First-principles data

crystal  space group  method  remark  formation enthalpy [eV per atom]
RuCu2Al  F-43m  SevenNet-0 (machine-learned potential)  -  -0.15
tetragonal ordered PbS0.2Se0.8  I4/mmm, no. 139  SCAN  -  -0.61
Cu6SnWSe8  F-43m  DFT (LDA)  -  -0.27
tetragonal ordered In0.4Ga0.6P  I-4m2, no. 119  DFT-PBEsol  -  -0.31
hexagonal CuAg4In3  P-6m2, no. 187  PET-OMat-S (machine-learned potential)  -  0.09
Pb3Ge7  R3m  PET-OMAD-S (machine-learned potential)  -  0.18
YVB4  P6/mmm  DFT-HSE06  doubtful: it includes the strain energy of another functional's geometry  -0.73
Cd3HgS2Te2  P3m1  MACE-MPA-0 (machine-learned potential)  -  -0.43
tetragonal RuNiCu4  P4/mmm, no. 123  DFT-HSE06  -  0.18
Li2In2TeSe3  C2  DFT-r2SCAN  -  -0.98
hexagonal Cd6SeS5  P-62m, no. 189  WC  doubtful: it includes the strain energy of another functional's geometry  -0.49
tetragonal Ba2CrNbSO5  I4mm, no. 107  WC  not the ground state; doubtful: it includes the strain energy of another functional's geometry  -2.57
Na3YO3  Pm-3m  OFR2  -  -2.17
Ca2LaP2  R-3m  DFT (LDA)  doubtful: it includes the strain energy of another functional's geometry  -1.14
Ta2PdAu3  P4mm  r²SCAN+SOC  -  -0.16
rhombohedral K2InBiBr6  R3, no. 146  revTPSS  doubtful: it includes the strain energy of another functional's geometry  -1.24
rhombohedral Ti2V3Cr  R-3m, no. 166  DFT-r2SCAN  -  0.07
tetragonal LaCdZnAl2  I-4m2, no. 119  PET-MAD-S 1.6 (machine-learned potential)  -  -0.40
MgZn3Se3Te  Amm2  DFT-PBEsol  -  -0.72
monoclinic Ga2Al4InP7  Cm, no. 8  DFT-r2SCAN  -  -0.62
monoclinic Mg2TaN3  C2/m, no. 12  PET-MAD-S 1.6+D3(BJ) (machine-learned potential)  -  -1.44
orthorhombic ordered GeSe0.8Te0.2  Immm, no. 71  DFT-PBEsol  -  -0.20
tetragonal YZrZnCd  I4/mmm, no. 139  r²SCAN+SOC  -  -0.25
orthorhombic SrSn4Se2S3  Imm2, no. 44  DFT (LDA)  doubtful: it includes the strain energy of another functional's geometry  -0.80
orthorhombic CsHg2GaSe4  I222, no. 23  PET-OMAD-S (machine-learned potential)  -  -0.57
rhombohedral In3Al2N4As  R3m, no. 160  DFT-r2SCAN  -  -0.39
orthorhombic Co2CuAl3  Cmmm, no. 65  DFT-PBEsol  -  -0.48
tetragonal ordered MgS0.4Te0.6  I-4m2, no. 119  DFT (LDA)  doubtful: it includes the strain energy of another functional's geometry  -1.07
tetragonal Y3In2Al  P4/mmm, no. 123  rev-vdW-DF2  doubtful: it includes the strain energy of another functional's geometry  -0.51
rhombohedral NaOsO3  R-3c, no. 167  DFT (LDA)  doubtful: it includes the strain energy of another functional's geometry  -1.57
rhombohedral Au2AgZn  R-3m, no. 166  BEEF-vdW  -  -0.08
In4Sb3As  P3m1  PET-OMat-S (machine-learned potential)  -  -0.13